a-In-Zn-O (cation ratio In:Zn = 5:1), O atom (bonded to 4 In; 3.09 Å from the defect) at interstitial H (charge -1; as a hydroxyl; nearest metals In at 2.5 Å, In at 2.6 Å, In at 2.6 Å, In at 2.8 Å and In at 2.9 Å) by DFT-r2SCAN (remark: such values missed their lab check; a learned potential made the glass; it may ionize in a larger cell; metals trap two of the electrons, and in HSE06 such forms are almost never as stable as charge +1) → ¹⁷O quadrupole coupling constant (C_Q) 2.97 MHz, asymmetry parameter η of the electric field gradient tensor 0.39
Ruddlesden-Popper phase Sr4Ti3O10 with 4 Ba substituted for Sr in a cell of 2 formula units, lowest arrangement found, stress-free, space group Fmm2, the ideal Ruddlesden-Popper cell's axes a ≤ b, single domain at 0 K and fixed strain by DFT-PBEsol (remark: the same calculation in r2SCAN+rVV10 missed its lab check; functionals disagree over twofold along one direction; functionals disagree on whether it's polar; the cell is polar, so this may be a frozen ferroelectric's response) → smallest eigenvalue of the static dielectric tensor 46.9, principal static dielectric constant ε_2 (ε_1 ≤ ε_2 ≤ ε_3) 162, maximum principal static relative permittivity 244
gas-phase dissociative electron attachment e⁻ + GeMe3(O2CH) → GeMe2(O2CH)⁻ (rearranged) + CH3 by CCSD(T)//ωB97X-D3(BJ) (remark: not checked against measurements) → minimum energy thermochemically required for the reaction at 0 K 1.42 eV
reaction Cu(hfac)(cod)* + H* → Cu(cod)* + Hhfac* on Al/Cu-terminated θ-CuAl2(101), Hhfac: hexafluoroacetylacetone (enol), cod: 1,5-cyclooctadiene, hfac: hexafluoroacetylacetonate by harmonic transition-state theory on r2SCAN+rVV10//rev-vdW-DF2 (remark: the same calculation in rev-vdW-DF2 missed its lab check on barriers; the saddle is only one stage's, and another may be higher; a lower path, on which other bonds change too, may exist; a much lower path may exist; DFT didn't follow the whole path) → log10 of the forward rate constant in s⁻¹ at 200 °C, per site at unit coverages -15.2, log10 of the forward rate constant in s⁻¹ at 300 °C, per site at unit coverages -10.3, log10 of the forward rate constant in s⁻¹ at 400 °C, per site at unit coverages -6.9, 300 °C reverse rate constant per site at unit coverages, log10(k/s⁻¹) -8.9
amorphous Al2O3 on amorphous InGaZn4O7, Zn atom (bonded to 3 O at 1.93 to 2.10 Å and 1 N at 2.04 Å; bonded to the added N; 5.4 Å into the amorphous InGaZn4O7 from the interface) at N on O's site with added H (charge 0; 6.8 Å into the amorphous InGaZn4O7 from the interface) in a stack by PBEsol ΔSCF on HSE06 geometries (remark: atoms' shifts narrowly missed their lab check; one small model of the interface; includes a wider rearrangement of the stack) → change in the same atom's Zn 2p binding energy on introducing the defect 0.32 eV, contribution of initial-state effects to the zinc 2p XPS shift compared with the same atom without the defect 0.66 eV, Zn 2p ΔBE, final-state part (with defect minus without, same atom) -0.34 eV
dissociative attachment process e + TaCl4Br → Br + TaCl4⁻ in the gas phase by CCSD(T)//ωB97X-D3(BJ) (remark: not checked against measurements; a ground state's spin is unsure) → minimum energy thermochemically required for the reaction at 0 K 1.09 eV
rhodium replacing one tantalum atom 3.3 Å below the nitrogen-terminated (10-11) face of ε-phase TaN by rev-vdW-DF2 (remark: this method missed its lab check on pure metals) → reaction energy ΔE for host + Rh(s) → Rh-substituted host + Ta(s) 3.11 eV
otherwise adsorbate-free Si(001)-(2×1) slab containing rebonded SB steps, reaction Cl* + H* → HCl(g) (recombinative desorption) at the two atoms of the upper terrace's last dimer (Si-Cl and Ge-H), 4.73 nm² supercell by rev-vdW-DF2//r2SCAN+rVV10 (remark: r2SCAN+rVV10 missed its lab check on barriers; a bare dimer is flat rather than buckled in some state; a structure isn't fully relaxed; no saddle was found; other bonds change too; the steps were kept buckled, though a level form with spins is lower in some methods) → activation energy E_a 2.07 eV